Calculated properties

Sn4Ge3C (space group P-43m, cubic) was studied in PET-OMAD-S (machine-learned potential), where its ω_max(Γ) of the simulation cell equals 460.4 cm⁻¹ and its SnGe–SnC mixing energy (F-43m endmembers as reference) equals 114.2 meV per atom.
Within SevenNet-l3i5 (machine-learned potential), rock-salt RbF (space group Fm-3m) is found to have an ω_max(Γ) of the simulation cell of 165.6 cm⁻¹.
Within PBEsol, Au8Pb3Ge (space group P-4m2, tetragonal) is found to have an ω_max(Γ) of the simulation cell of 196.1 cm⁻¹.
InAlO3 (space group R32, rhombohedral) was studied in PBEsol+D3(BJ), where its ω_max(Γ) of the simulation cell equals 680.7 cm⁻¹.
Within PET-OMAD-S (machine-learned potential), a two-dimensional structure of Ge4SeS3 is found to have an ω_max(Γ) of the simulation cell of 321.2 cm⁻¹ and a mixing energy relative to isostructural GeSe and GeS sheets of 5.169 meV per atom.
HfZrTi2O8 (space group Pm) was studied in PBEsol, where its ω_max(Γ) of the simulation cell equals 982.9 cm⁻¹ and its ZrTiO4–HfTiO4 mixing energy (P21/m endmembers as reference) equals 0.102 meV per atom.
Within PBE, fluorite MgF2 (space group Fm-3m) is found to have an ω_max(Γ) of the simulation cell of 464.4 cm⁻¹.
BaCa3Zr4O12 (space group P-42m, tetragonal) was studied in rigid-ion Morse (force field), where its ω_max(Γ) of the simulation cell equals 962.4 cm⁻¹.
Within PBEsol, Y3TlSi (space group Pm-3m, cubic) is found to have an ω_max(Γ) of the simulation cell of 386.7 cm⁻¹.
Within PBE, LaLu3O4Cl4 (space group I4mm, tetragonal) is found to have an ω_max(Γ) of the simulation cell of 606.9 cm⁻¹.
Within SevenNet-0 (machine-learned potential), Hg4SeS3 (space group P-43m) is found to have an ω_max(Γ) of the simulation cell of 239.6 cm⁻¹ and a HgS–HgSe mixing energy (F-43m endmembers as reference) of 3.300 meV per atom.
cubic SrSnO3 (space group Pm-3m) was studied in LDA, where its ω_max(Γ) of the simulation cell equals 839.4 cm⁻¹.
In3GaPSbAs2 (space group Pm, monoclinic) was studied in PBEsol, where its ω_max(Γ) of the simulation cell equals 308.7 cm⁻¹ and its In3GaPAs3–In3GaPSb3 mixing energy (Pmm2 endmembers as reference) equals 12.84 meV per atom.
Within PET-MAD-S 1.6 (machine-learned potential), zinc-blende CdTe (space group F-43m) is found to have an ω_max(Γ) of the simulation cell of 139.0 cm⁻¹.
Within rev-vdW-DF2, 3R-WSe2 (space group R3m) is found to have an ω_max(Γ) of the simulation cell of 297.4 cm⁻¹.
ZnHgSTe (space group R3m, rhombohedral) was studied in PBEsol, where its ω_max(Γ) of the simulation cell equals 299.0 cm⁻¹.
ScCdGaC2 (space group P-4m2) was studied in r²SCAN, where its ω_max(Γ) of the simulation cell equals 588.3 cm⁻¹.
Within PBEsol, cubic KSF (space group Fm-3m, cubic) is found to have an ω_max(Γ) of the simulation cell of 726.8 cm⁻¹.
Within MACE-MPA-0+D3(BJ) (machine-learned potential), Pb3ZrHf2O9 (space group Amm2, orthorhombic) is found to have an ω_max(Γ) of the simulation cell of 748.8 cm⁻¹.
Within SevenNet-l3i5+D3(BJ) (machine-learned potential), BaPbSr2Hf4O12 (space group P4/mmm, tetragonal) is found to have an ω_max(Γ) of the simulation cell of 833.9 cm⁻¹.
Si7Ge (space group Cm, monoclinic) was studied in GFN1-xTB (tight binding), where its ω_max(Γ) of the simulation cell equals 442.8 cm⁻¹ and its mixing enthalpy (reference states: Ge and Si, both in space group P63/mmc) equals -50.22 meV per atom.
Within SevenNet-l3i5+D3(BJ) (machine-learned potential), a two-dimensional structure of MgSbS3 is found to have an ω_max(Γ) of the simulation cell of 379.4 cm⁻¹.
Within PBEsol, a sheet of AlBN2 is found to have an ω_max(Γ) of the simulation cell of 1283 cm⁻¹.
Zr2TiSi3O12 (space group P2, monoclinic) was studied in MACE-MPA-0+D3(BJ) (machine-learned potential), where its ω_max(Γ) of the simulation cell equals 988.1 cm⁻¹.